diamond-cubic Ge in Fd-3m, As on Ge's site next to C on Ge's site, net spin 1 μB at charge 0 and 0 μB at charge -1 by HSE06 hybrid DFT (remark: the pair isn't bound at some charges; such energies were too low in their lab check) -> E_em for electron capture at q = 0 (vertical, if radiative) 0.07 eV, vertical optical transition energy for electron ionization at q = -1 0.33 eV, vertical PL energy, valence band hole captured by the defect at q = -1 0.46 eV, vertical optical transition energy for hole ionization at q = 0 0.72 eV
wurtzite ZnO in P63mc, V_O–In_Zn center, total magnetic moment 1 μB for q = +2 and 0 μB for q = +1 by DD-r2SCAN (remark: one charge is never the lowest (negative U); the pair isn't bound at some charges; such values missed their lab check) -> E_em for electron capture at q = +2 (vertical, if radiative) 1.29 eV, vertical optical transition energy for electron ionization at q = +1 3.24 eV, vertical PL energy, valence band hole captured by the defect at q = +1 0.11 eV, vertical optical transition energy for hole ionization at q = +2 2.06 eV
cubic Y2O3 in Ia-3, Ni on Y's site, on the Y site with 6 O neighbours at a mean 2.28 Å, net spin 1 μB at charge -2 and 0 μB at charge -3, in a metastable form at charge -2 by DD-r2SCAN (remark: it has rearranged away from the named sites; a lower electronic state was found; the host also self-traps holes; such values missed their lab check) -> vertical PL energy, valence band hole captured by the defect at q = -3 5.08 eV
rhombohedral AlLaO3 in R-3c, vanadium incorporated on the Al sublattice, total magnetic moment 1 μB for q = +1 and 2 μB for q = 0 by r2SCAN meta-GGA (remark: such energies were too low in their lab check) -> E_em for electron capture at q = +1 (vertical, if radiative) 1.19 eV, vertical optical transition energy for electron ionization at q = 0 3.01 eV, vertical PL energy, valence band hole captured by the defect at q = 0 1.38 eV, vertical optical transition energy for hole ionization at q = +1 3.20 eV
monoclinic HfO2, Sn_Hf–C_O center, at the O site with 3 Hf neighbors (average distance 2.08 Å), spin moment 0 μB in the +2 charge state and 1 μB in the +1 charge state, with the +1 charge state in a metastable structure by HSE06 hybrid DFT (remark: it has rearranged away from the named sites; one charge is never the lowest (negative U); the host also self-traps holes; such energies were too low in their lab check) -> vertical PL energy, valence band hole captured by the defect at q = +1 3.49 eV, vertical optical transition energy for hole ionization at q = +2 5.61 eV
α-quartz SiO2 in P3221, Mg on Si's site next to interstitial Li, net spin 2 μB at charge +1 and 1 μB at charge 0 by DD-r2SCAN (remark: the spin is unsure; such values missed their lab check) -> E_em for electron capture at q = +1 (vertical, if radiative) 6.03 eV, vertical optical transition energy for electron ionization at q = 0 9.16 eV, vertical PL energy, valence band hole captured by the defect at q = 0 1.42 eV, vertical optical transition energy for hole ionization at q = +1 4.55 eV
ordered Hf0.5Zr0.5O2 in Pc, V_O–V_O center, Hf2Zr1-coordinated O site (⟨d⟩ 2.11 Å) and Hf2Zr2-coordinated O site (⟨d⟩ 2.19 Å), net magnetization 1 μB at charge -1, 0 μB at charge -2, charge -1 in a metastable form by DD-r2SCAN (remark: one charge is never the lowest (negative U); such values missed their lab check) -> E_em for electron capture at q = -1 (vertical, if radiative) 0.26 eV, vertical optical transition energy for electron ionization at q = -2 1.77 eV
α-Al2O3 in R-3c, Li on Al's site, net spin 1 μB at charge -1 and 0 μB at charge -2 by r2SCAN meta-GGA (remark: less sure for a partly filled level; such energies were too low in their lab check) -> E_em for electron capture at q = -1 (vertical, if radiative) 5.69 eV, vertical optical transition energy for hole ionization at q = -1 1.46 eV